Computed values

Q: What does r2SCAN+rVV10 give for the etch step PF3(g) → F (on 1 Si) + PF2 (on 1 N), with the surface's N-Si and N-Si parted (PF3 breaking its P-F bond) on clean (101̄0) face of beta-Si₃N₄ (simulation cell of 1.32 nm²)?
A: The ZPE correction to the reactant adsorption energy is 0.06 eV and the zero-point energy correction to the reaction energy relative to the separated reactants is 0.05 eV.

Q: What does transition-state theory on rev-vdW-DF2//r2SCAN+rVV10 give for the reaction O-H* + HfCpCl3 → O-HfCl3* + CpH (HfCpCl3 = trichloro(cyclopentadienyl)hafnium) on TiN(111) capped by 1 ML O in the next-layer N positions, with one in three O bearing H (10 Pa gas pressure, 0.93 nm² cell) (remark: this method missed its lab check on sticking probabilities; with estimated vibrations)?
A: The log k (base 10, k in s⁻¹) for the surface reaction from the adsorbed state at 250 °C is 4.0.

Task: estimate the r2SCAN+rVV10 result for Mo/1T-TiS₂ monolayer with one upper-face S monovacancy (one Mo atom, no substrate) (at the site where it settles coming from above).
Answer: Q_B(Mo) 0.61 e, Hirshfeld spin moment of Mo 1.72 Bohr magnetons, total spin moment M_tot 2 Bohr magnetons, nearest-neighbor Mo–S distance 2.28 Å and nearest-neighbor Mo–Ti distance 2.54 Å

Task: estimate the B2GP-PLYP-D3(BJ)//ωB97X-D3(BJ) result for the gas-phase dissociative ionization e⁻ + SiH3Et → SiH2Et⁺ + H + 2 e⁻ (remark: not checked against measurements).
Answer: 0 K thermochemical threshold energy 10.90 eV